HISS predicts that interstitial H near the a-HfO2/a-InGaZn4O7 interface (3.4 Å into the amorphous InGaZn4O7 from interface 1, bonded to 1 O at charge +1, bonded to 2 Zn at charge -1) (remark: one site in one model; a metastable level in HSE06; a charge may be bound only by the small cell; the same calculation in HSE06 missed its lab check) has a 0/-1 CTL referenced to the VBM of amorphous InGaZn4O7 of 1.89 eV.
scalar-relativistic Hartree-Fock gives an isolated pair of neutral Mn and Y atoms (lowest electronic state found, relative to the separate atoms) (remark: not checked against measurements) an E_int at R = 0.6 Å of 913.0 eV, an E_int at R = 0.7 Å of 535.9 eV, an E_int at R = 0.8 Å of 309.0 eV, an E_int at R = 0.9 Å of 183.0 eV, an E_int at R = 1 Å of 112.8 eV and an E_int at R = 1.1 Å of 72.52 eV.
rev-vdW-DF2 predicts that GeCl4 adsorbed on the clean Co(0001) surface (coverage 1.19 per nm², reacted: split into Ge (on Co) and 4 × Cl (on Co), 4 Ge-Cl bonds opened) has a shortest bond length between an Ge atom of the adsorbate and an Co atom of the surface of 2.30 Å.
r²SCAN+rVV10 on rescaled rev-vdW-DF2 geometries gives the RhAl(110) slab with one Mg atom substituted at the Al site 2.2 Å below its Al/Rh-terminated surface (remark: the same calculation in rev-vdW-DF2 missed its lab check on pure metals) an E_sub (Mg replacing Al, solid Mg and Al as references) of 1.08 eV and a solute segregation energy (zero at the corresponding site 4.3 Å deep, negative where this site is more stable) of 0.22 eV.
ωB97X-D3(BJ) predicts that the reactant complex of the gas-phase oxidative addition Rh(C2H4)(acac) + Si2H6 → Rh(C2H4)(SiH3)2(acac) (singlet; acac: acetylacetonate) has an entropy with respect to the infinitely separated reactants (298 K, 1 bar) of -171.3 J/(mol K), an internuclear distance R(Rh–H) of the additional bond between the two reactant fragments of 1.59 Å, a Mayer bond order of the extra rhodium–hydrogen bond connecting the two reactant fragments of 0.57 and a total Hirshfeld charge of the reactant 1 fragment of 0.12 e.
HSE06-D3(BJ)//r²SCAN+rVV10 gives the etch step (*O)2SiF2 + CH2F2(g) → (*O)SiF3 + *OCH2F (CH2F2 breaking the Si-O back bond) on low-quartz SiO2 (0001) surface covered with geminal silanols at 9.7 OH groups per nm² (1.44 nm² cell) (remark: r2SCAN+rVV10 missed its lab check on barriers; a lower path may exist) an activation barrier relative to the adsorbed reactants of 3.37 eV, an ETS (relative to separated reactants) of 3.05 eV and a reverse activation energy of 1.49 eV.
r²SCAN+rVV10 predicts that the reaction C-H* + Hf(NMe2)4 → C-Hf(NMe2)3* + HNMe2 (ligand exchange on a hydrogen-ended surface) on diamond(111), with one H on each top C atom (0.88 nm² cell) (remark: not checked against measurements) has a reaction energy from separated reactants to separated products of 1.23 eV and a reaction energy ΔE, separated reactants → separated products, at the most favorable site found of 1.16 eV.
PBE0-D3(BJ)//ωB97X-D3(BJ) predicts that the ligand-exchange pathway from TiI4 + Si2H6 to TiHI3 + SiH3SiH2I in the gas phase (remark: not checked against measurements; the saddle lies below the separated products) has an activation enthalpy ΔH‡ at 298 K for the singlet pathway from isolated reactants of 84.3 kJ mol⁻¹.
r²SCAN-D4//ωB97X-D3(BJ) gives the ligand-exchange pathway from MoCl5 + SiH(CH3)3 to MoHCl4 + SiCl(CH3)3 in the gas phase (remark: not checked against measurements) a ΔH_rxn at 298 K of -45.9 kJ mol⁻¹.
rev-vdW-DF2 predicts that the reaction CH3CHC* → CH2CHC* + H* on Co/Si-terminated CoSi(100) (remark: not checked against measurements) has an energy change of the surface reaction, each species adsorbed on its own of 0.16 eV.
transition-state theory on HSE06-D3(BJ)//r²SCAN+rVV10 with a CCSD(T) cluster correction predicts that the reaction SnCl2(g) + H* → SnHCl2* (insertion in a surface bond) at a surface Si atom on H/Si(110) (1.25 nm² cell) (remark: not checked against measurements) has a lg(k/s⁻¹) for passage over the barrier from the adsorbed state at 800 °C of 4.4 and a lg(k/s⁻¹) for passage over the barrier from the adsorbed state at 1000 °C of 5.7.
DFT (r2SCAN) predicts that a free-standing 0.67 nm thick (110) film of Mo (space group Im-3m) (3 atomic layers, with 7.1 H atoms/nm² adsorbed in an ordered layer on the top face) has a N(EF) per atom of the conductor of 0.952 states/(eV atom).